We ran r2SCAN+U+rVV10 on LiMoF7 in P213 and found that its volume is 12 A^3/atom. When a neutral vacant N site in Zn6Sc5N9 in #164 is calculated with r2SCAN meta-GGA, the ΔM_tot per vacancy is 1 μ_B. When Ba3Ga2O6 in I4/mmm is calculated with the study of doping limits (r2SCAN, against HSE06's band edges), the EC − EF at the n-type doping limit is -0.06 eV and the p-type Fermi level limit above Ev is 1.12 eV. We ran r2SCAN meta-GGA on the (1 1 4) surface plane of Zn2SnSiP4 in #82 and found that its surface energy per unit area is 1.0 J/m². We ran r2SCAN meta-GGA on Co3SiN4 in #31 and found that its formation enthalpy is -0.2 eV atom⁻¹. We ran r2SCAN+rVV10 on the (11-20) surface plane of NiAs-type rhodium monotelluride and found that its vacuum work function is 4.7 eV. When NiSnF8 in P-1 is calculated with r2SCAN+rVV10, the density ρ is 4.51 g cm⁻³, the decomposition energy ΔEd (compound minus competing phases) is 21 meV atom⁻¹ and the E_coh is 3.67 eV atom⁻¹. When GaSn3I5BrCl3 in #147 is calculated with HSE06+D3, the calculated smallest direct band-gap energy Eg,dir is 2.59 eV, the calculated band gap including spin-orbit coupling is 2.40 eV, the density ρ is 4.38 g cm⁻³ and the decomposition energy ΔEd (compound minus competing phases) is 47 meV atom⁻¹.